Calculations on monoclinic LiCe2Ag3S6 in C2/m with DFT (r2SCAN) yield an electron mass (along b) of 18 m_e. Calculations on monoclinic Pa2IBr8 in C2/m with r2SCAN+rVV10 yield a formation energy of -1.5 eV per atom. With DFT (r2SCAN), we obtain for orthorhombic Mg2CoIrP2 in Ibam a plasma frequency of 2.37 eV, a rms Fermi velocity of 3.03 ×10⁵ m/s, a resistivity times mean free path of 28.4 ×10⁻¹⁶ Ω m², a lowest plasma frequency of 1.87 eV, a highest plasma frequency of 2.64 eV and a resistivity times mean free path along best axis of 23.9 ×10⁻¹⁶ Ω m². Calculations on Bi2O(SeO4)2 in P-1 with DFT (r2SCAN) yield a nearest neighbours (Se–O) of 1.62 Å and a nearest neighbours (Bi–O) of 2.09 Å. Calculations on monoclinic SrMgBr4 in P2/m with r2SCAN+rVV10 yield an electron effective mass of 0.39 electron masses. With r2SCAN+rVV10, we obtain for trigonal KCaPmBr6 in P-31c a nearest neighbours (Pm–Br) of 2.87 Å, a nearest neighbours (Ca–Br) of 2.88 Å and a nearest neighbours (K–Br) of 3.24 Å. With DFT (r2SCAN), we obtain for GaSn2Ge in I-42d a states at Fermi level with spin-orbit coupling of 0.49 per eV per atom. Calculations on monoclinic Rb3Sr2USe6 in C2/m with r2SCAN+rVV10 yield a mean Bader charge (Rb) of 0.79 e, a mean Bader charge (Sr) of 1.50 e, a mean Bader charge (U) of 2.05 e and a mean Bader charge (Se) of -1.24 e.